aqueous [ZrF2(OH)3(H2O)]⁻ (octahedral, singlet) was studied in ωB97M-V/SMD//B3LYP-D4 with no outer waters, where its smallest Wiberg bond order among the Zr–F bonds equals 0.56, its maximum Zr–F Wiberg bond index equals 0.58, its lowest Zr–OH WBI equals 0.71, its max Wiberg BO for Zr–hydroxo bonds equals 0.80 and its WBI for the Zr–O_water bond equals 0.24. Within r²SCAN, an In atom (bonded to 4 O; to 5 O without the defect; 2.70 Å from the defect) at an O vacancy holding two H (charge +2; as one H on metal and a hydroxyl; the missing O was bonded to 4 In; nearest metals In at 2.0 Å, In at 2.3 Å, In at 2.4 Å, In at 2.7 Å and In at 3.6 Å) in amorphous In-Ga-Zn oxide (In:Ga:Zn = 2:1:1) (remark: not checked against measurements; a learned potential made the glass; without the cell's charged background, about 0.2 eV higher per unit of positive charge; with the core hole its sign may differ) is found to have a ΔEB(In 1s, initial state) with respect to the pristine-film In average of 0.40 eV and an In 1s binding energy shift without final-state effects, relative to the same atom in the absence of the defect of 0.18 eV. Within ωB97X-D3(BJ), gaseous AlHMe2⁺ (doublet, cation of: hydridodimethylaluminium (DMAH)) is found to have a Hirshfeld charge on Al of 0.78 e, a partial charge (Hirshfeld) of the lone H on central Al of -0.08 e, a least positive Hirshfeld group charge among the methyl ligands of 0.00 e, a max. Hirshfeld charge on one Me ligand of 0.31 e, a Hirshfeld ρs(Al) of 0.15 and an integrated spin density on the monoatomic H ligand of the central Al (Hirshfeld partitioning) of 0.03. the gas-phase silylation RuCl4 + SiH4 → Ru(SiH3)Cl3 + HCl was studied in CCSD(T)//ωB97X-D3(BJ) (remark: not checked against measurements; a ground state's spin is unsure; a species has a lower, rearranged form), where its molar reaction enthalpy ΔrH at T = 298 K equals -53.8 kJ/mol. gaseous Hf(NMe2) (name: (dimethylamido)hafnium) was studied in ωB97X-D3(BJ), where its Hirshfeld charge on Hf equals 0.15 e, its net charge on the dimethylamino ligand from Hirshfeld population analysis equals -0.15 e, its Hirshfeld ρs(Hf) equals 0.98 and its sum of Hirshfeld atomic spin populations over the dimethylamido ligand equals 0.02. Within r²SCAN, interstitial O in amorphous Ga-Zn oxide (Ga:Zn = 1:5) (at a site where it rests at charge 0 as a peroxide ion, with O bonded to Zn at 2.03 Å, Zn at 2.04 Å, and O bonded to Zn at 1.90 Å, Zn at 2.16 Å, Fermi level at the conduction band minimum, against ½O2) (remark: a learned potential made the glass; not checked against measurements, and a related check on crystals missed; a single hole may be bound too weakly; one site in one model) is found to have a formation energy at charge -1 of -0.52 eV. polar orthorhombic HfO2 whose cation sites are 12.5% La and 6.25% Ge, with 3.12% of the O sites vacant to compensate (fully relaxed, one Hf26La4Ge2O62 special quasirandom structure (SQS), single-domain, x_1 along the long axis and x_3 along P, with P referenced to fluorite) was studied in GGA-PBEsol (remark: not checked against measurements; the polar phase is strongly distorted), where its elastic constant C44 equals 56 GPa, its elastic constant C55 equals 20 GPa and its elastic constant C66 equals 75 GPa. An ordered monolayer of the alcohol C8H18O (R-OH → RO* + H*, R = octyl, H* on a surface anion) on pristine (001) facet of monoclinic-phase WO3 (3.69 molecules/nm², 2 per cell) was studied in BEEF-vdW on rev-vdW-DF2 geometries (remark: not checked against measurements; protons moved, so the layer isn't quite the equation's product), where its grafting energy per molecule from the vapour onto the ungrafted surface (favourable when negative) equals -1.28 eV. Within LC-ωPBE-D3(BJ)/SMD//B3LYP-D4, the aqueous cleavage of the Ga-O bond of Ga(OH)2(H2O)-OGa(OH)2(H2O) (a cluster model of Ga2O3) by HF2⁻ (3 further explicit waters, etchant at 1 mol/L, a path on which the metal first binds the new group) (remark: this method missed its lab check; rough, as its top isn't a saddle; the metal has fewer neighbors than in many solids, so may react far more easily than its film; the metal may hold too few waters; ωB97M-V's barriers on metals are below measured ones; forms with a further bridge, which can be much lower, were left out) is found to have a Gibbs free energy barrier at 25 °C (largest rise from the reactants or any preceding minimum) of 17.3 kJ/mol and a log10 of the Eyring rate constant per bond (s⁻¹) at 25 °C and 1 M etchant of 9.8. Within LAK + Landauer transport, the bcc Ta(110) / Al-terminated θ-CuAl2(110) junction (layers listed bottom to top, 10:4 commensurate supercell, up to 1.4% strain, close-packed directions misaligned by 3° between successive crystals) (remark: the same calculation in r2SCAN missed its lab check on sharp joins of pure metals; an idealized interface; may not be converged; a lower structure may exist) is found to have an areal resistance of 1.33 fΩ m², a 1 − T̄ for electrons incident from the lower Ta (T̄ = mean transmission probability) of 71.9 %, a mean interface reflection probability for electrons from the upper CuAl2 of 48.6 % and a Landauer conductance per unit cross-sectional area of 0.4532 ×10¹⁵ S/m². An O atom (bonded to 1 In and 2 Ga at 1.82 to 2.08 Å) in amorphous In-Ga-Zn oxide (In:Ga:Zn = 1:4:1) (defect-free, quenched sample 1) was studied in r²SCAN (remark: such values missed their lab check; a learned potential made the glass), where its ¹⁷O QCC (C_Q) equals 5.30 MHz and its η (EFG) equals 0.19. Ir_Al-V_Al pair in Al3Ir [P6_3/mmc] was studied in r2SCAN + transition-state theory with r2SCAN vibrations (remark: this method missed its lab check on diffusion in compounds; a lower path may exist; a lower form of the defect may exist; the crystal distorts easily, so it may depend on the cell), where its log10 D_defect (cm²/s) at 300 °C, in-plane (⊥ c) equals -12.9.